thermal ALD of CoSi2 on Si-terminated CoSi2(111) from Co(tmeda)Cl2, then SiH4, then H2, doses: 10 Pa for 2 s then 100 Pa for 10 s then 100 Pa for 10 s, with 5 s purges, tmeda: tetramethylethylenediamine by a mean-field microkinetic model on r2SCAN+rVV10//rev-vdW-DF2 (worse than guessing on published processes) (remark: this model missed its lab check; growth from the precursor alone may be false; the precursor already loosens a ligand as it lands; the model has no sink for the precursor's carbon, so any that stays limits growth; some by-products' volatility is assumed; saturation is unsure, as dense layers rebuild the surface; self-limited growth) → net growth per cycle of cobalt at a deposition temperature of 200 °C 1.9 atoms/nm², net growth per cycle of silicon at a deposition temperature of 200 °C 3.7 atoms/nm², net growth per cycle of cobalt at a deposition temperature of 300 °C 5.2 atoms/nm², net growth per cycle of silicon at a deposition temperature of 300 °C 10 atoms/nm²
the gas-phase ligand exchange Ru(acac)2(CO)2 + SiH2Cl2 → Ru(acac)Cl(CO)2 + SiH2ClOC(CH3)(CHC(CH3)(O)), acac: acetylacetonate by transition-state theory with Eckart tunneling on ωB97M-V//ωB97X-D3(BJ) (ωB97X-V for some structures) (remark: not checked against measurements) → log10 of the ratio of reaction rate to collision rate at 100 °C in the high-pressure limit -16.9, log10 of the ratio of reaction rate to collision rate at 200 °C in the high-pressure limit -14.7, log10 of the ratio of reaction rate to collision rate at 300 °C in the high-pressure limit -13.2, log10 of the ratio of reaction rate to collision rate at 400 °C in the high-pressure limit -12.1
CH₃N* → CH₃* + N* on TiN(100) (N/Ti-terminated) by RPBE//rev-vdW-DF2 → ETS − EIS, with the adsorbed reactant as initial state 3.01 eV
aqueous cleavage of the Sn-O bond of Sn(OH)3-OSn(OH)2CH3 (a cluster model of a tin-oxo resist) by F⁻, 3 additional explicit water molecules, 1 M etchant, pathway in which the metal first binds the incoming group by r2SCAN-D4/SMD//B3LYP-D4 (remark: this method missed its lab check; the change with temperature is unreliable; the metal has fewer neighbors than in many solids, so may react far more easily than its film; the metal may hold too few waters; ωB97M-V's barriers on metals are below measured ones; forms with a further bridge, which can be much lower, were left out) → log10 of the Eyring rate constant per bond (s⁻¹) at 80 °C and 1 M etchant 5.4
aqueous-phase silicon–nitrogen bond scission by HF with H₃O⁺ participation in silicon oxynitride modeled as the Si(OSiH₃)(NH₂)₂-NHSiH₃ cluster, reactants plus 3 explicit H2O, preformed etchant complex conc. 1 M, associative mechanism by ωB97M-V/C-PCM//B3LYP-D4 (remark: this method missed its lab check; in ωB97M-V/SMD it lies below a neighboring minimum, so is no barrier from that side) → G_rel of the 2nd TS (2 H transfers, T = 25 °C, zero at isolated reactants) -52.1 kJ mol⁻¹, ΔG_TS4 relative to the sum of the isolated reactants (H transfer, T = 25 °C) -83.8 kJ mol⁻¹
an extra Zn atom in amorphous Ta36Si14N50, relaxed from the largest voids, mean over sites by PBEsol on r2SCAN geometries (remark: not checked against measurements; a learned potential made the glass; the glass settled further at some sites) → heat of solution relative to bulk Zn 0.58 eV
the gas-phase dissociation GeH2(OH2)⁺ → GeH2⁺ (as loosely held pieces) + H2O by ωB97M-V//ωB97X-D3(BJ) (remark: not checked against measurements) → 0 K dissociation energy 1.50 eV
reaction NbCp(CO)3* → NbCp(CO)2* + CO* on Si-terminated NbSi2(10-12) by rev-vdW-DF2 (remark: this method missed its lab check; the surface itself rearranges; the barrier may be too low, as DFT didn't follow the whole path; the barrier may be far too high, as the path may not begin at the reactant's lowest pose; an earlier saddle may be higher) → ETS − EIS, with the adsorbed reactant as initial state 0.45 eV
V_O defect in the interface region of a-HfO₂ on a-InGaZn₄O₇, interface 2, depth 5.1 Å into a-InGaZn₄O₇, CN(Ga) = 2, CN(Zn) = 2 by TASK (remark: one site in one model; one charge is only metastable; the defect moves or rebonds away from this site; a lower structure may be missing; the same calculation in HSE06 missed its lab check) → thermodynamic transition level ε(+2/+1) relative to the valence band maximum of amorphous InGaZn₄O₇ 3.59 eV
wurtzite AlN in P63mc, Si on N's site, charge +1, spin 1, about Cs symmetry, nucleus: Al with 4 N at 1.86 to 2.27 Å and 1 Si at 2.41 Å, 2.41 Å from the atom with the most spin by r2SCAN on HSE06 geometries → ²⁷Al CQ 14.2 MHz, atomic spin population (Voronoi partitioning) 0.105 electrons
MoHBr₃* dissociation to MoBr₃* + H* at the (110) surface of molybdenum by harmonic transition-state theory on RPBE//rev-vdW-DF2 (remark: the path may rise further; only an estimate, as no saddle converged; a reactant or product has no intact minimum; further bonds break past the saddle) → log10 kf(200 °C) in s⁻¹ 11.8, log10 kf(300 °C) in s⁻¹ 11.9, log10 kf(400 °C) in s⁻¹ 11.9
pristine ruthenium (0001) substrate, surface Ru atom (bonded to 9 Ru, and to C of the adsorbate; 0.1 Å above the adsorbate-free surface's top heavy atom; one of 2 alike) beside intact adsorbed CF2, surface coverage 0.99 nm⁻² by PBEsol ΔSCF on r2SCAN+rVV10 geometries (remark: its lab check passed, but had no case like this) → ruthenium 3d5/2 electron binding energy below the Fermi level after calibration against a single experimental peak 279.70 eV, ΔBE(Ru 3d5/2) vs. the substrate peak -0.30 eV
aqueous conversion of C5H9NO4 (singlet, protonated at amine N and carboxyl O) to C5H9NO4 (singlet, closed by a hydrogen bond from an acidic OH to another of its oxygens, protonated at amine N and carboxyl O), ligand, in any protonation state: L-glutamate by r2SCAN-D4/SMD//B3LYP-D4 with no outer waters (remark: not checked against measurements) → standard Gibbs energy change (ΔG°, 25 °C) -10.0 kJ mol⁻¹
amorphous YSi, melt-quenched by DFT (PBEsol) (remark: a learned potential made the glass) → mass density (ρm) 4.35 g/cm^3, volume change from the Cmcm crystal with as many atoms (uncertain by 0.5 points or more) 6.0 %
amorphous In-Ga oxide (In:Ga = 2:1), O atom (bonded to 1 In and 2 Ga; 2.73 Å from the defect) at an O vacancy holding one H (charge +1; as H on metal; the missing O was bonded to 1 In and 2 Ga; nearest metals Ga at 2.1 Å, Ga at 2.5 Å, In at 3.1 Å, Ga at 3.2 Å and Ga at 3.6 Å) by HSE06 on r2SCAN geometries (remark: such values missed their lab check; a learned potential made the glass) → C_Q (e²qQ/h) of ¹⁷O 4.75 MHz
the transition state of the gas-phase protolysis WH2Cp2 + HCl → WHCp2Cl + H2, singlet path by ωB97X-D3(BJ) → unsigned imaginary frequency νi 629 cm⁻¹, bond length d_W–H of the additional bond between the two reacting species 2.39 Å, Mayer bond order of the additional W–H bond between the two reactants 0.16, Hirshfeld fragment charge (first reactant) 0.53 e